First-principles data

crystal; space group; case; functional; computed E_gap [eV]
Ge2C3; Cm, monoclinic; -; GLLB-SC; 0.81
V7W2Mo2; C2/m; (100) surface, 16.2 Å film; hybrid DFT (HSE06); 0.00
LaTlInBiSe4; P2/m, monoclinic; -; GW (G₀W₀@r2SCAN); 0.70
silver chromium tin sulfide Ag2Cr2SnS6; C2/m, monoclinic; (010) surface, slab thickness = 10.7 Å; hybrid DFT (HSE06); 1.99
V2WSi2; P4/mbm; -; DFT (PBEsol); 0.00
SbTeCl; P3m1, trigonal; two-dimensional structure, number of layers: 2; HSE06+D3(BJ); 0.95
nickel germanide Ni3Ge; -; (100) slab, thickness ≈ 9 Å, Ru substituted for the outermost Ni; hybrid DFT (HSE06); 0.00
barium strontium oxide BaSrO2; P-6m2, hexagonal; -; DFT (PBEsol); 2.68